Task: estimate the r²SCAN on HSE06 geometries result for Li on Ga's site next to Sn on Ga's site in wurtzite GaN (P63mc) (charge 0, spin 1/2, about C1 symmetry, nucleus: Ga with 4 N at 1.93 to 1.95 Å, 1.94 Å from the atom with the most spin) (remark: the isotropic part lacks core polarization; in a test radical the isotropic part was over 25% off the all-electron value).
Answer: isotropic ⁶⁹Ga hyperfine coupling a -102 MHz and axial ⁶⁹Ga hyperfine coupling b (A∥ = a + 2b) -0.74 MHz

Task: estimate the r²SCAN on HSE06 geometries result for an Ag_{Ga} center in β-Ga2O3 (No. 12) (charge 0, spin 1, on the Ga site with 6 O at a mean 2.00 Å, about Cs symmetry, nucleus: Ga with 6 O at 1.93 to 2.09 Å, 3.13 Å from the atom with the most spin, mean of 2 alike) (remark: the isotropic part lacks core polarization; in a test radical the isotropic part was over 25% off the all-electron value).
Answer: isotropic ⁶⁹Ga hyperfine coupling a -16.7 MHz and axial ⁶⁹Ga hyperfine coupling b (A∥ = a + 2b) 0.14 MHz